{"formula": "otherwise clean Ge(001)-2×1, with one P atom as the first atom's partner in its dimer", "case": "reaction H* + H* → H2(g) (recombinative desorption) at neighbouring atoms of two dimers in one row (Ge-H and Ge-H), 2.56 nm² cell", "xc": "r2SCAN+rVV10", "remark": "this method missed its lab check on barriers", "Ea [eV]": 1.63, "reverse barrier height with respect to the products in their adsorbed state [eV]": 0.25}
{"formula": "gas-phase dissociation AlH(OiPr) → Al(OiPr) + H", "xc": "PBE0-D3(BJ)//ωB97X-D3(BJ)", "remark": "not checked against measurements", "BDE(0 K) [eV]": 1.47}
{"formula": "SiF3CH3 adsorbed on Mo/Si-terminated tetragonal MoSi2(110)", "xc": "detailed balance with unit sticking on optB88-vdW//rev-vdW-DF2", "remark": "the same calculation in rev-vdW-DF2 missed its lab check on binding energies", "log10(k_des/s⁻¹) at 200 °C": 11.1, "log10(k_des/s⁻¹) at 300 °C": 11.8, "log10(k_des/s⁻¹) at 400 °C": 12.3}
{"formula": "the reaction SiHSiH* → 2 SiH* on Ru(10-15)", "xc": "harmonic transition-state theory on rev-vdW-DF2", "remark": "this method missed its lab check on barriers", "log10 of the reverse rate constant in s⁻¹ at 300 °C, per site at unit coverages": 3.8}
{"formula": "Cu", "sg": "Fm-3m", "case": "F(i) center, another low site, F next to 4 Cu, 1.55 Å from the nearest ideal Cu site", "xc": "r2SCAN", "minimum F-Cu distance [Å]": 1.93}
{"formula": "amorphous InGaO_x (In/Ga = 1/5)", "case": "metal atom (of those within 4 Å) whose 1s level changes most at an O vacancy (charge +2)", "xc": "HSE06 ΔSCF on r2SCAN geometries", "remark": "not checked against measurements; a learned potential made the glass; some sites include a lasting rearrangement of the glass", "intersite spread in the chemical shift of the Ga 2p photoelectron binding energy (1σ, restricted to the 6 sites where that atom is Ga) [eV]": 0.29}
{"formula": "isolated neutral H–Sn atom pair", "case": "lowest electronic state found, classical scattering by the repulsive part of the potential, by centre-of-mass energy", "xc": "scalar-relativistic Hartree-Fock", "remark": "not checked against measurements", "momentum transfer cross-section σmt at a collision energy of 100 eV [Å²]": 1.15, "momentum transfer cross-section σmt at a collision energy of 300 eV [Å²]": 0.540, "momentum transfer cross-section σmt at a collision energy of 1000 eV [Å²]": 0.200, "momentum transfer cross-section σmt at a collision energy of 3000 eV [Å²]": 0.0641}
{"formula": "single Li atom on freestanding 1T-SnS2 monolayer with two S vacancies at nearest sites on opposite faces", "xc": "HSE06+rVV10 on r2SCAN+rVV10 geometries", "remark": "the same calculation in r2SCAN+rVV10 missed its lab check", "binding energy at the global-minimum site with respect to the free atom, positive if bound [eV]": 2.74, "saddle-point energy for permeation relative to the free atom [eV]": -1.53, "lowest-energy-site energy with respect to an adatom on the pristine monolayer [eV]": -0.10, "ETS for penetration vs. adatom on the pristine sheet [eV]": 1.11}
{"formula": "pseudomorphic Zr on Mo(100)", "xc": "r2SCAN+rVV10", "misfit strain εm, fcc (100) reference at equal volume per atom (tensile positive) [%]": -1.9}
{"formula": "Si0.5Ge0.5(100)-(2×1), with one Cl on each dimer atom", "case": "reaction Cl* + SiH3Me → H* + SiH2MeCl (SiH3Me = methylsilane), 1.22 nm² cell", "xc": "rev-vdW-DF2//r2SCAN+rVV10", "remark": "not checked against measurements; one random arrangement of the alloy", "E(adsorbed products) − E(separated reactants) [eV]": -0.29, "reaction energy to the fully separated products, referenced to the separated reactants [eV]": -0.29, "byproduct desorption energy, E_des [eV]": 0.00}
{"formula": "bare GaP (110) substrate", "case": "surface P atom (bonded to 3 Ga; level with the surface's top heavy atom; one of 6 alike)", "xc": "PBEsol ΔSCF on r2SCAN+rVV10 geometries", "binding energy Eb of the phosphorus 2p3/2 level with respect to the vacuum level on a scale anchored to one measured peak [eV]": 133.63, "P 2p3/2 core-level shift with respect to the substrate line [eV]": -0.26}
{"formula": "Pd2Si2Sr", "sg": "I4/mmm", "case": "r2SCAN structure", "xc": "r2SCAN + Boltzmann transport with a constant mean free path", "remark": "this method missed its lab check; the bands' parts of the mean Hall coefficient nearly cancel, so unequal scattering could change even its sign", "apparent carrier conc. n_Hall at 295 K (from magnitude of avg. RH) [×10²² cm⁻³]": 16.3, "carrier Hall mobility normalised to a mean free path of 1 nm at 295 K [cm²/Vs]": 0.348}
{"formula": "Y on Hf's site near the interface of monoclinic HfO2(001) on amorphous SiO2", "case": "0.9 Å into the monoclinic HfO2 from interface 2, at a site bonded to 7 O", "xc": "HSE06", "remark": "one site in one model; this method missed its lab check", "effective correlation energy U_eff at charge state 0 [eV]": -0.09}
{"formula": "CH3I/Mo(321)", "xc": "optB88-vdW//rev-vdW-DF2", "remark": "the same calculation in rev-vdW-DF2 missed its lab check on binding energies", "Gibbs adsorption energy within the harmonic approximation at 200 °C and 10 Pa [eV]": -0.20, "Gibbs adsorption energy within the harmonic approximation at 300 °C and 10 Pa [eV]": 0.02, "Gibbs adsorption energy within the harmonic approximation at 400 °C and 10 Pa [eV]": 0.24}
{"formula": "CoSi", "sg": "P213", "case": "freestanding 0.88-nm-thick (100)-oriented thin film, 16 atomic layers, both faces Co/Si-terminated and cut 0.87 Å above the next Co/Si layer", "xc": "RPBE on rescaled r2SCAN geometries", "remark": "functionals differ widely on its moments", "max. site magnetic moment [μB]": 0.32, "min. on-site moment μ_min (negative if antiparallel to μ_max) [μB]": -0.20, "Σμ_i over all atoms in the 16-atom cell [μB]": 0.04}
{"formula": "HF-induced splitting of Si(OH)2F-OSiH3 (SiO2 model cluster) at its Si–O bond with H3O⁺ as co-reactant under aqueous conditions", "case": "3 further explicit waters, etchant at 1 mol/L, its parts already together, associative path", "xc": "ωB97M-V/C-PCM//B3LYP-D4", "remark": "this method missed its lab check", "Gibbs free energy of the reactant complex relative to the separated reactants at 25 °C [kJ/mol]": 26.7, "Gibbs free energy of the first transition state (Si-F bond formation and H transfer) relative to the separated reactants at 25 °C [kJ/mol]": 68.8, "G(first intermediate, adduct) − G(separated reactants) at 25 °C [kJ/mol]": 48.2, "second-intermediate free energy referenced to the free reactants (adduct, 25 °C) [kJ/mol]": 31.6, "ΔG(TS3, Si–O cleavage) vs. separated reactants at 25 °C [kJ/mol]": 42.1, "relative free energy of the product complex (PC) at 25 °C, with the sum of the isolated reactants set to zero [kJ/mol]": 26.0}
{"formula": "Au2InY2", "sg": "P4/mbm", "case": "r2SCAN structure", "xc": "r2SCAN + Boltzmann transport with a constant mean free path", "remark": "not checked against measurements", "transverse orbital magnetoresistance Δρ/ρ at Bλ = 100 T nm (averaged over three axes) [%]": 3.1, "transverse orbital magnetoresistance Δρ/ρ at Bλ = 1000 T nm (averaged over three axes) [%]": 57, "longitudinal orbital MR (three-axis average, field × mean free path = 100 T nm) [%]": 1.9, "longitudinal orbital MR (three-axis average, field × mean free path = 1000 T nm) [%]": 20}
{"formula": "gaseous ZnCl2(NCMe)", "case": "name: (acetonitrile)dichlorozinc", "xc": "ωB97M-V//ωB97X-D3(BJ)", "weight of Zn-centered 4s orbitals in the fragmented anion's excess-electron orbital [%]": 57, "weight of Cl-centered 3p orbitals in the fragmented anion's excess-electron orbital [%]": 23, "excess-electron MO character beyond the occupied free-atom AO shells in the dissociated anion [%]": 16, "⟨r²⟩^(1/2) of the extra electron's orbital in the dissociated anion [Å]": 2.1}
{"formula": "short-circuited Mo(110)/Pca2_1-Hf0.5Zr0.5O2(001)/Mo(110) heterostructure", "case": "8 cation planes thick, ordered alloy, bcc Mo strained to fit the film, abrupt single-domain model, polarization counted from cubic fluorite, polarized from bottom to top, with one O vacancy between cation planes 1 and 2 from the bottom, on a site that is fourfold in the bulk, one per 79 Å², neutral cell, planes counted from the interface that the polarization points away from", "xc": "r2SCAN+rVV10", "remark": "not checked against measurements; the defect is spread over several sites", "electronic density of states D(EF) in cation layer 1 [per eV per cation]": 0.13, "electronic density of states D(EF) in cation layer 2 [per eV per cation]": 0.0093, "electronic density of states D(EF) in cation layer 3 [per eV per cation]": 0.00070, "electronic density of states D(EF) in cation layer 4 [per eV per cation]": 4.8e-05, "electronic density of states D(EF) in cation layer 5 [per eV per cation]": 5.9e-05, "electronic density of states D(EF) in cation layer 6 [per eV per cation]": 0.00069}
{"formula": "(110) bcc W/(111) fcc Cu junction incorporating 7 interfacial Cl atoms per nm² of contact area", "case": "listed from the bottom up, matched at 14:18 surface cells, strained by up to 1.3%, each crystal's close-packed rows turned from the last one's by 6°", "xc": "PBEsol + Landauer transport", "remark": "the same calculation in r2SCAN missed its lab check on sharp joins of pure metals; an idealized interface", "area-specific resistance [fΩ m²]": 2.64, "mean electron reflection probability for incidence from the lower W [%]": 69.0, "R̄ (incident from top Cu) [%]": 75.5, "area-normalized Landauer conductance [×10¹⁵ S/m²]": 0.2737}
{"formula": "wurtzite GaN with Sc on 41.7% of the cation sites, with the dopants confined to every second basal plane", "case": "stress-free, Ga28Sc20N48 cell", "xc": "PBEsol", "remark": "not checked against measurements", "kt² [%]": 7.2}
{"formula": "dissociative attachment process e + AlH2F → H + AlHF⁻ in the gas phase", "xc": "ωB97M-V//ωB97X-D3(BJ)", "remark": "not checked against measurements", "thermochemical threshold Eth(0 K) [eV]": 2.26}
{"formula": "Os", "sg": "P63/mmc", "case": "interstitial O diffusion, in the fastest direction, along [001], under 1 bar of O2, as if the solution stayed dilute and no compound formed", "xc": "r2SCAN + harmonic transition-state theory", "remark": "this method missed its lab check on diffusivities; reaching this path from the most stable site may cost more", "log10 P (permeability in atoms/m/s, T = 100 °C)": -38.6, "log10 P (permeability in atoms/m/s, T = 400 °C)": -13.6, "log10 P (permeability in atoms/m/s, T = 800 °C)": -2.0}
{"formula": "gaseous AlCl2(OMe)⁻", "case": "doublet, anion of: dichloro(methoxo)aluminium", "xc": "ωB97X-D3(BJ)", "net Hirshfeld charge on the Al atom [e]": 0.16, "charge on each chlorine atom by Hirshfeld partitioning [e]": -0.37, "Hirshfeld charge on the methoxy ligand [e]": -0.41, "Hirshfeld atomic spin population of aluminum": 0.80, "Hirshfeld spin on each Cl": 0.08, "Hirshfeld spin density on the methoxy group": 0.05}